DFT results

| compound | symmetry | theory | result |
|---|---|---|---|
| Sc5O7 | C2/m | DFT (r2SCAN) | crystal density 4.27 g cm⁻³; E_compound − E_competing phases 57 meV/atom; crystal binding energy relative to isolated atoms 7.03 eV atom⁻¹; DOS at the Fermi level 0.12 per eV per atom |
| TiMoC2 | #166 | DFT (r2SCAN) | crystal density 6.85 g cm⁻³; E_compound − E_competing phases 109 meV/atom; crystal binding energy relative to isolated atoms 6.91 eV atom⁻¹; DOS at the Fermi level 0.31 per eV per atom |
| Ba12La7ScTi8Nb8O60 | #156 | DFT (r2SCAN) | crystal density 6.12 g cm⁻³; E_compound − E_competing phases 54 meV/atom; crystal binding energy relative to isolated atoms 6.65 eV atom⁻¹ |
| CdAlSbTe | #160 | DFT (r2SCAN) | crystal density 5.04 g cm⁻³; E_compound − E_competing phases 18 meV/atom; crystal binding energy relative to isolated atoms 2.77 eV atom⁻¹ |
| Au3HfTe4 | #215 | DFT (r2SCAN) | crystal density 8.76 g cm⁻³; E_compound − E_competing phases 37 meV/atom; crystal binding energy relative to isolated atoms 3.60 eV atom⁻¹; DOS at the Fermi level 0.54 per eV per atom |
| K24Ag7SbF48 | #2 | DFT (r2SCAN) | crystal density 3.34 g cm⁻³; E_compound − E_competing phases 8 meV/atom; crystal binding energy relative to isolated atoms 3.49 eV atom⁻¹ |
| Sr2Zn2Al | #71 | DFT (r2SCAN) | crystal density 4.18 g cm⁻³; E_compound − E_competing phases -6 meV/atom; crystal binding energy relative to isolated atoms 2.28 eV atom⁻¹; DOS at the Fermi level 0.59 per eV per atom |
| As2Te2S | #12 | r2SCAN+rVV10 | crystal density 5.37 g cm⁻³; E_compound − E_competing phases 33 meV/atom; crystal binding energy relative to isolated atoms 2.88 eV atom⁻¹ |